Calculated properties

At the DFT (PBEsol) level, HfCuAl5 (space group P4/mmm) shows a density of electronic states g(E) within roughly 0.4 eV on either side of the Fermi level of 0.426 states/eV per atom.
At the SevenNet-l3i5 (machine-learned potential) level, Al2CTi6 (space group Fm-3m) shows a bulk elastic modulus of 120 GPa.
According to HISS, a (001)-oriented slab of ordered Mg2In2.5Ga0.5 (around 14 Å in thickness, indices relative to the ordered structure's axes, outermost In exchanged for Hg) (remark: doubtful) has a density of electronic states g(E) within roughly 0.2 eV on either side of the Fermi level of 0.358 states/eV per atom.
According to DFT (r2SCAN), Hf substituting for Ti in Zn2TiO4 (space group P4322) (1 in 4) has an a of 6.044 angstrom, a c lattice constant of 8.439 angstrom, an average bond length at the dopant site (6 nearest neighbors) of 2.075 angstrom and a change in average atomic volume of 2.212 %.